Computed values

[r2SCAN-L] Rh2ZnSn4 (R-3m): mean density of states in a window of roughly ±0.2 eV centred on EF = 0.415 states/eV per atom
[r2SCAN+SOC] Sn3Te(110) slab (P4/mmm), 6.1 Å thick film (remark: doubtful): mean density of states in a window of roughly ±0.2 eV centred on EF = 0.512 states/eV per atom
[BEEF-vdW] In3AuCo(11-20) slab (P3m1), 4.5 Å thick film: mean density of states in a window of roughly ±0.2 eV centred on EF = 0.771 states/eV per atom
[optB88-vdW] CaMgAuIn, (110) film, about 12 Å thick (on the ordered crystal's own axes), with Cd for the outermost In (remark: doubtful): mean density of states in a window of roughly ±0.2 eV centred on EF = 0.582 states/eV per atom
[r²SCAN] Ni4ZnAl3 (P4/mmm), (110) surface, 6.1 Å film: mean density of states in a window of roughly ±0.2 eV centred on EF = 0.455 states/eV per atom
[HSE06] AuPt3Sb8(0001) slab (R-3), 3.8 Å thick film (remark: doubtful): mean density of states in a window of roughly ±0.2 eV centred on EF = 0.396 states/eV per atom
[GGA-PBEsol] CuNiLaSi2, film with its surfaces parallel to the (100) planes, approximately 8 Å thick, indexed in the ordered unit cell, with Au on the outermost Cu sites: mean density of states in a window of roughly ±0.2 eV centred on EF = 0.625 states/eV per atom
[GGA-PBEsol] RuCu (P-6m2): mean density of states in a window of roughly ±0.2 eV centred on EF = 1.203 states/eV per atom, ⟨vF⟩ = 3.723 10⁵ m/s
[r²SCAN] Ba2As (Fm-3m), (110) surface, 8.2 Å film: mean density of states in a window of roughly ±0.2 eV centred on EF = 0.920 states/eV per atom
[HSE06] Ti8C2N3(110) slab (C2/m), 5.1 Å thick film: mean density of states in a window of roughly ±0.2 eV centred on EF = 0.522 states/eV per atom
[GGA-PBEsol] CuZr8(001) slab (I4/mmm), 8.4 Å thick film: mean density of states in a window of roughly ±0.2 eV centred on EF = 1.175 states/eV per atom
[r2SCAN+rVV10] NiBiTe (P3m1): mean density of states in a window of roughly ±0.2 eV centred on EF = 0.393 states/eV per atom, ⟨vF⟩ = 7.564 10⁵ m/s
[HSE06] Pt4RhTa5(101) slab (P4/mmm), 11.1 Å thick film: mean density of states in a window of roughly ±0.2 eV centred on EF = 0.645 states/eV per atom
[vdW-DF3-opt2] Al4CoTi (Amm2): mean density of states in a window of roughly ±0.2 eV centred on EF = 0.580 states/eV per atom
[r2SCAN+SOC] AuMg2Ba(001) slab (Cmcm), 8.4 Å thick film: mean density of states in a window of roughly ±0.2 eV centred on EF = 0.577 states/eV per atom
[r²SCAN] Al5Ni2Ti, film with its surfaces parallel to the (100) planes, slab thickness of about 8 Å, surface indexed in the ordered cell: mean density of states in a window of roughly ±0.2 eV centred on EF = 0.500 states/eV per atom